Simulation summary

crystal, space group, system, functional, remark, result
clean (-111) facet of m-HfO2, -, "reaction Hf(tfac)* + Htfac(g) → Hf(tfac)2* + H* (on O) (tfac = trifluoroacetylacetonate) at a top Hf atom (originally bonded to 6 O), surface area of 1.31 nm² per cell", rev-vdW-DF2//r²SCAN+rVV10, not checked against measurements; a state may be metastable, reaction energy of the ligand's uptake -1.94 eV
gaseous SiCl2(PH3), -, -, PBE0-D3(BJ), -, dipole moment 4.57 D; HOMO energy -6.61 eV; calculated HOMO-LUMO gap 5.32 eV; zero-point energy 78.4 kJ/mol; standard entropy at 298 K 358 J/(mol K); harmonic wavenumber of the strongest infrared band 450 cm-1
reaction CHCHCHCCHCHC* + O* → CCHCHCCHCHC* + OH* on the Rh(211) surface, -, -, optB88-vdW//rev-vdW-DF2, not checked against measurements, reaction energy (each species adsorbed separately) -0.68 eV
SiBr2Cl2* dissociation to SiBr2Cl* + Cl* over the hexagonal MoSi2(10-11) surface with Si termination, -, -, r²SCAN+rVV10//rev-vdW-DF2, the same calculation in rev-vdW-DF2 missed its lab check, activation barrier from the adsorbed reactant 0.88 eV; energy of the transition state relative to the gas-phase reactant 0.37 eV
clean silicon (100) surface with p(2×2) ordering of buckled dimers, -, "reaction GeH4 → GeH3* + H*, 1.18 nm² slab cell, gas phase at 10 Pa", transition-state theory on HSE06-D3(BJ)//r²SCAN+rVV10, r2SCAN+rVV10 missed its lab check on sticking probabilities; a lower path may exist, Arrhenius activation energy of the reaction from the adsorbed state (250 °C) 0.38 eV; log10 of the rate constant of the reaction from the adsorbed state in s⁻¹ (250 °C) 8.7; log10 of the reverse rate constant in s⁻¹ (250 °C) -8.3; log10 of the reaction probability per collision (250 °C) -1.2
4H-SiC, P63mc, "F on C's site next to P on C's site, 4H polytype, charge 0, on the C site with 4 Si at 1.89 Å, atom: P with 4 Si at 2.15 to 2.27 Å, part of the defect", PBEsol ΔSCF on r²SCAN geometries, "such values missed their lab check, which had only other elements", core-level P 2p binding-energy shift (relative to P on Si's site at charge +1) -3.51 eV
B-doped wurtzite Al0.67Sc0.33N with B on 16.7% of cation sites, -, "(0001) film, equibiaxial strain +3%, one SQS realization, cell contents Al24Sc16B8N48", GGA-PBEsol, not checked against measurements, longitudinal sound speed along c at open circuit 7.85 km/s
amorphous In-Zn oxide (In:Zn = 1:2), -, metal atom (of those within 4 Å) whose 1s level changes most at an O vacancy (charge +2), LAK ΔSCF on r²SCAN geometries, not checked against measurements; a learned potential made the glass; some sites aren't minima in HSE06; some sites include a lasting rearrangement of the glass, scatter (1σ) of the core-level In 3d binding-energy shift (over 4 sites where that is In) 0.17 eV
clean silicon (001) surface with a 2×1 reconstruction, -, "reaction GeH4(g) → GeH3* + H* (dissociative adsorption; GeH3 goes to the P atom and H to the Si atom) at the two atoms of one dimer (bare Si and bare P), A = 2.36 nm² per surface cell", r²SCAN+rVV10, this method missed its lab check on barriers, activation barrier (from the adsorbed state) 0.32 eV; transition-state energy (relative to the separated reactants) 0.16 eV; reverse barrier 1.76 eV; overall barrier (largest rise from any state to a later one) 0.32 eV
Rh2Si, Pnma, "(102) surface, outer planes as cut: Si/Rh/Rh/Rh at depths of 0.0/0.2/0.7/1.1 Å, axes: 5.5 × 3.9 × 7.4 Å", RPBE//rev-vdW-DF2, not checked against measurements, surface energy (at mid-range chemical potentials) 2.17 J/m2
amorphous oxide with a metal composition of In:Ga:Zn = 2:1:2, -, "Zn atom (bonded to 4 O; to 5 O without the defect; 2.67 Å from the defect) at an O vacancy (charge +2; the missing O was bonded to 2 In and 1 Zn; nearest metals In at 2.1 Å, In at 2.4 Å, Zn at 2.7 Å, Ga at 3.1 Å and Zn at 3.4 Å)", HSE06 on r²SCAN geometries, such values missed their lab check; a learned potential made the glass, quadrupole coupling C_Q of ⁶⁷Zn 13.2 MHz
wurtzite gallium nitride, -, "Ca-H pair (Ca_Ga–H_i), Cs geometry, charge q = 0", r2SCAN meta-GGA, -, bond length H-N (at the defect) 1.018 Å; distance H···N (to the nearest acceptor that the defect's H faces) 2.175 Å; net spin moment 0 μB
adsorbate-free TiN(100) paired with non-crystalline Al2O3 bearing 7.2 OH per square nanometre, -, "initial uptake of MoOCl4 after the inhibitor acetic acid (100 Pa; a full layer wherever it stays), precursor pressure at the surface 10 Pa", transition-state theory on rev-vdW-DF2//r²SCAN+rVV10 (no better than guessing on published processes), "this method missed its lab check on sticking probabilities; first steps on ideal surfaces, not a film's selectivity; one patch of a glass that a learned potential made; the limits are for a further step that takes 1 s or no time; the slab has a lower form; this approach missed its lab check on selectivity; uptake on TiN(100) is rough", lower limit of log10 of the uptake rate on TiN(100) over that on Al2O3 (250 °C) 5.1; upper limit of log10 of the uptake rate on TiN(100) over that on Al2O3 (250 °C) 23.9
underdense amorphous InGaZnO4 of density 5.53 g/cm³, -, "O atom (bonded to 1 In and 2 Ga; 2.55 Å from the defect) at an O vacancy (charge 0; the missing O was bonded to 2 Ga and 2 Zn; nearest metals Ga at 1.2 Å, Zn at 1.8 Å, Zn at 1.9 Å, Ga at 2.6 Å and Ga at 2.9 Å)", HSE06 on r²SCAN geometries, such values missed their lab check; a learned potential made the glass, quadrupole coupling C_Q of ¹⁷O 5.17 MHz
Si0.5Ge0.5(100)-(2×1) with its dimer atoms each bearing one Cl, -, "etch step (*Si)2GeCl2 + H(g) → (*Si)GeHCl2 + *Si• (H• breaking the Ge-Si back bond, from the Ge side; once the site has reacted with 1 Cl2), site with one Ge atom initially bonded to two Cl (2.14, 2.24 Å) and two Si (2.37, 2.46 Å), 1.22 nm² surface cell", HSE06-D3(BJ)//r²SCAN+rVV10, not checked against measurements; includes the strain of a crowded layer; one random arrangement of the alloy, "reaction energy (from the separated reactants to the product) -1.84 eV; reaction energy (from the separated reactants to the product, at the best site found) -2.04 eV"
baddeleyite (zirconia), -, "C-H pair (C_O–H_i), charge 0, spin 1/2, on the O site with 3 Zr at a mean 2.09 Å, about C1 symmetry, nucleus: Zr with 6 O at 2.04 to 2.29 Å and 1 C at 2.33 Å, 2.33 Å from the atom with the most spin", HSE06 hybrid DFT, this charge is never the stable one; the isotropic part is numerically unsure by about 3 MHz; the isotropic part lacks core polarization, isotropic ⁹¹Zr hyperfine coupling a -40.4 MHz
a shorted capacitor of wurtzite AlN (0001) between Pt(111) electrodes, -, "10 cation planes thick, fcc Pt strained to fit the film, abrupt single-domain model", TASK on r²SCAN+rVV10 geometries, the same calculation in r2SCAN+rVV10 missed its lab check; an electrode reconstructed; includes any change in the interface's bonding, change in the electron barrier on polarization switching (pointing away from the electrode minus toward it) -0.06 eV
isolated neutral Ne–Cu atom pair, -, "lowest state found, head-on (180° c.m. scattering), c.m. energies", scalar-relativistic MP2, not checked against measurements, distance of closest approach (at 3000 eV) 0.2701 Å
polar orthorhombic (Pca21) Hf0.5Zr0.5O2 with Gd on 6.25% of the cation sites and compensating vacancies on 1.56% of the O sites, -, "(111) film at +3% biaxial strain, one quasi-random Hf15Zr15Gd2O63 cell, uniform polarization reversal with oxygen crossing the cation planes, through Pbcm", r²SCAN+rVV10, this method missed its lab check; real films switch at far lower fields, intrinsic coercive field from the path's steepest slope (forward) 18.9 MV/cm; intrinsic coercive field from the path's steepest slope (backward) 17.1 MV/cm
"Mg,O-codoped wurtzite Al0.75Sc0.25N with 2.08% of the cation sites occupied by Mg and 2.08% of the anion sites by O", -, "zero stress, one Al35Sc12MgN47O SQS supercell, coherent switching path through the planar layered-hexagonal structure", DFT-LDA, the same calculation in r2SCAN+rVV10 missed its lab check; real films switch at far lower fields, intrinsic coercive field from the path's steepest slope (forward) 12.7 MV/cm; intrinsic coercive field from the path's steepest slope (backward) 12.5 MV/cm
gas-phase reaction Bi(OEt)3 + H2O → Bi(OH)(OEt)2 + EtOH, -, -, transition-state theory on r²SCAN-D4//PBE0-D3(BJ), not checked against measurements; the saddle lies below the separated products; the barrier from the reactants' complex may be much higher, log10 of the rate per molecule in s⁻¹ under 100 Pa of the co-reactant (200 °C) 1.4; log10 of the rate per molecule in s⁻¹ under 100 Pa of the co-reactant (300 °C) 1.5; log10 of the rate per molecule in s⁻¹ under 100 Pa of the co-reactant (400 °C) 1.5
Er-substituted polar orthorhombic Hf0.5Zr0.5O2 with Er on 6.25% of cation sites and 1.56% of the O sites vacant to compensate it, -, "(001) thin film under -2% epitaxial strain, equal biaxial, one Hf15Zr15Er2O63 SQS supercell, single-domain, Cartesian 1 along the longest lattice vector of the polar cell, 3 along +P with fluorite as the zero of polarization", DFT-LDA, not checked against measurements, elastic constant C44 87 GPa; elastic constant C55 92 GPa; elastic constant C66 135 GPa
Al(CH3)2Cl2* + CoCl* -> Al(CH3)Cl2* + Co(CH3)Cl* on Al/Co-terminated CoAl (110), -, -, rev-vdW-DF2, this method missed its lab check; a bond is so stretched that an adsorbate may be little more than its pieces; a pose with a barely broken bond is lower; the program warned about an electronic state; further bonds break past the saddle, activation barrier from the separately adsorbed reactants 0.73 eV
the Al vacancy on Al-terminated C2/m CuAl(11-1), -, "top atoms shifted to the lowest form found in the cut's own cell, cell with β = 125°", GGA-PBEsol, not checked against measurements; this form of the face wouldn't be stable in equilibrium, "effective formation energy (against the bulk, stoichiometric crystal at 300 °C) 0.22 eV"
amorphous In-Ga oxide (In:Ga = 1:5), -, "Ga atom (bonded to 4 O; 3.94 Å from the defect) at an O vacancy holding one H (charge +1; as H on metal; the missing O was bonded to 1 In and 3 Ga; nearest metals Ga at 2.0 Å, In at 2.3 Å, Ga at 2.4 Å, Ga at 2.9 Å and In at 3.6 Å)", HSE06 on r²SCAN geometries, such values missed their lab check; a learned potential made the glass, quadrupole coupling C_Q of ⁷¹Ga 25.4 MHz
the gas-phase protolysis NbBr5 + N2H4 → Nb(NH2NH)Br4 + HBr, -, -, PBE0-D3(BJ)//ωB97X-D3(BJ), the same calculation in ωB97M-V missed its lab check on transition metals' reaction enthalpies, reaction enthalpy at 298 K -38.6 kJ/mol
*CHNH → *CNH + *H over W(110), -, -, harmonic transition-state theory on optB88-vdW//rev-vdW-DF2, the same calculation in rev-vdW-DF2 missed its lab check on barriers, "log10 of the forward rate constant in s⁻¹ (200 °C) 1.7; log10 of the forward rate constant in s⁻¹ (300 °C) 3.7; log10 of the forward rate constant in s⁻¹ (400 °C) 5.1; log10 of the backward rate constant in s⁻¹ (300 °C, per site at unit coverages) 3.0"
amorphous Ga-Zn oxide (Ga:Zn = 2:1), -, "O atom (bonded to 3 Ga; to 3 Ga and 1 Zn without the defect; 3.31 Å from the defect) at an O vacancy (charge 0; the missing O was bonded to 1 Ga and 2 Zn; nearest metals Zn at 1.3 Å, Ga at 1.8 Å, Zn at 2.8 Å, Ga at 3.0 Å and Zn at 3.1 Å)", HSE06 on r²SCAN geometries, such values missed their lab check; a learned potential made the glass; includes a lasting rearrangement of the glass, quadrupole coupling C_Q of ¹⁷O 3.71 MHz
the gas-phase dissociation TiCl2(NH3) → TiCl(NH3) + Cl, -, -, ωB97M-V//ωB97X-D3(BJ), not checked against measurements; a ground state's spin is unsure, bond dissociation energy at 0 K 5.25 eV
"Cu2O(100) with a bridging OH density of 5.6 nm⁻², as a model of the native oxide on Cu", -, "reaction Hf(NMe2)4 → Hf(NMe2)3* + NMe2* (Hf(NMe2)4 = tetrakis(dimethylamido)hafnium) at a full inhibitor layer of 3-hexyne (bound by hexyne + H* → C6H11*; 2.8 per nm²), less one molecule per cell,, A = 1.43 nm² per cell", r²SCAN+rVV10, not checked against measurements; an unconfirmed saddle, transition-state energy (relative to the separated reactants) 0.02 eV; activation barrier (from the adsorbed state) 0.86 eV
gaseous Si(allyl)Me3, -, -, PBE0-D3(BJ), -, dipole moment 0.72 D; HOMO energy -6.84 eV; calculated HOMO-LUMO gap 6.59 eV; zero-point energy 475.6 kJ/mol; standard entropy at 298 K 428 J/(mol K); harmonic wavenumber of the strongest infrared band 870 cm-1
Ca-Ti co-doped wurtzite AlN with 8.33% Ca and 8.33% Ti on the cation sites, -, "(0001) film, equibiaxial strain +2%, one SQS realization, cell contents Al40Ca4Ti4N48", r²SCAN+rVV10, -, volume per cation site 22.49 Å³; c/a ratio 1.522; mean internal parameter u 0.3928; mean in-plane stress (positive if tensile) 7.1 GPa